PET-OMat-S (machine-learned potential) gives ZrTi2CrC4 (C2/m, no. 12) ((001) plane strained biaxially by -1%) a volume of 10.4 A^3/atom. DFT (PBEsol) predicts that Ca3Zn4As4 (Immm, no. 71) (pressure: 2.5 GPa) has a mean density of states in a window of roughly ±0.4 eV centred on E_F of 0.186 states/eV per atom. DFT-LDA predicts that PtPdGe2 (P21/m, no. 11) (uniaxial strain ∥ [010]: +3%) has a mean density of states in a window of roughly ±0.2 eV centred on E_F of 0.263 states/eV per atom. MACE-MPA-0 (machine-learned potential) predicts that cubic MoC (Fm-3m) has a volume of 10.3 A^3/atom. r2SCAN meta-GGA gives K2LiScCl6 (Fm-3m, no. 225) a calculated E_gap of 4.25 eV. DFT (PBE) gives NaLiAl2O4 (Pc, no. 7) ((100) plane strained biaxially by +1%) a volume of 11.9 A^3/atom. DFT (PBE) gives Zr3Mo2AlN6 (P3m1, no. 156) (uniaxial strain ∥ [0001]: +1.5%) a mean density of states in a window of roughly ±0.4 eV centred on E_F of 0.347 states/eV per atom. RPBE gives LaRu2P2 (I4/mmm, no. 139) a volume of 18.2 A^3/atom. DFT (PBE) predicts that RuCo3Si8 (Cmmm, no. 65) (pressure: 2.5 GPa) has a largest Co–ligand distance in the first coordination shell of 2.348 Å and a relative change in volume ΔV/V_0 of -1.358 %. PET-OMAD-S+D3(BJ) (machine-learned potential) gives ordered Cd0.25Zn0.75O (P3m1, no. 156) (uniaxial strain ∥ [0001]: +1.5%) (remark: without LO-TO splitting) a highest optical phonon frequency at Γ of 583 cm-1. DFT-LDA gives CsSrI3 (Pm-3m, no. 221) (remark: doubtful) an orientationally averaged effective hole mass (harmonic average) of 1.096 m_0. HSE06@PBE predicts that ordered Hg0.5Zn0.5S (P3m1, no. 156) (uniaxial strain ∥ [11-20]: +2%) has a calculated E_gap of 0.95 eV. DFT-LDA predicts that Sc2In3GaN6 (Cm, no. 8) ((001) plane strained biaxially by -1.2%) (remark: doubtful) has an orientationally averaged effective hole mass (harmonic average) of 0.850 m_0. PET-OMat-S (machine-learned potential) gives Sn4SeTe3 (P4/mmm) (-4.5% biaxial strain in the (001) plane, other dimensions held) (remark: without LO-TO splitting) a highest optical phonon frequency at Γ of 106 cm-1. RPBE gives TaW (Cmmm) (+3% uniaxial strain along [100]) a mean density of states in a window of roughly ±0.2 eV centred on E_F of 0.761 states/eV per atom, a Fermi velocity averaged over the Fermi surface of 6.140 10⁵ m/s, an E_strained − E_unstrained of 9.971 meV per atom and a uniaxial stress σ (positive in tension) of 6.304 GPa. DFT (PBEsol) gives NiAs-type CrTe ((0001) plane strained biaxially by +1%) (remark: not the ground state) a magnetic moment per atom of 0.00 μ_B/atom. In experiments on unstrained CrTe (P63/mmc), the saturation moment per atom is 1.25 μB (0 K).